DFT results

CoNiSi4 (R-3m, no. 166), Mn_Ni, 1 in 4 | GGA-PBEsol | electronic density of states near the Fermi level (within about 0.4 eV): 0.339 states/eV per atom
tetragonal InTe, (100)-oriented surface, 4.3 Å film | LDA (remark: doubtful: it includes the strain energy of another functional's geometry) | surface energy γ: 0.30 J m⁻²
MoSiC2 (P63mc) | GGA-PBE | second-order elastic constant C33: 429.5 GPa | second-order elastic constant C44: 76.92 GPa | ν_VRH: 0.294 | longitudinal wave speed cL in a polycrystal: 8.127 km s⁻¹ | S-wave velocity of the polycrystalline material: 4.393 km s⁻¹ | Debye temperature from elastic wave velocities: 642.3 K
KLaTi2O6 (I-42m, no. 121), (100)-oriented surface, 11.1 Å film | LDA | theoretical minimum direct energy gap: 2.283 eV
HfPtGe2 (Pmn21, no. 31), (100)-oriented surface, 3.8 Å film | GGA-PBEsol (remark: doubtful: the gap is so narrow that the bands may be crossed or inverted) | theoretical minimum direct energy gap: 0.115 eV
AgAl5 (C2/m, no. 12), In_Al (next to 2 Ag and 10 Al), 1 in 30 | r²SCAN | a: 14.79 Å | length of lattice vector b: 2.911 Å | c-axis length: 4.819 Å | mean distance between the dopant and its 12 nearest neighbours: 2.917 Å | atomic volume change ΔΩ/Ω0: 1.537 %
Bi2ScSbSe2Te4, neutral V_Te (next to 1 Sb and 2 Sc) in a sheet, 20-atom cell | GGA-PBE | theoretical largest gap near EF: 0.394 eV | theoretical energy gap between occupied and unoccupied states: 0.394 eV
Pd, neutral V_Pd, 27-atom cell, from the pure elements | RPBE (remark: doubtful: it includes the strain energy of another functional's geometry) | formation energy E_f: 0.87 eV [lab value: Pd (fcc, Fm-3m): vacancy formation energy = 1.85 eV]
4H-Ge (P63/mmc), neutral Ge vacancy (site 2 of 2), 72-atom cell | GFN1-xTB (tight binding) | theoretical energy gap between occupied and unoccupied states: 0.000 eV
Ta3B4 (Immm, no. 71), neutral V_Ta (7-fold site), 35-atom cell | r²SCAN | electronic density of states near the Fermi level (within about 0.4 eV): 0.192 states/eV per atom
CaMn2Pb2 (I4/mmm, no. 139), (100)-oriented surface, 6.8 Å film | GGA-PBE (remark: not the ground state) | theoretical energy gap: 0.00 eV
HfNbCN (R3m, no. 160), (11-20)-oriented surface, 9.4 Å film | rev-vdW-DF2 (remark: doubtful: it includes the strain energy of another functional's geometry) | surface energy γ: 3.30 J m⁻²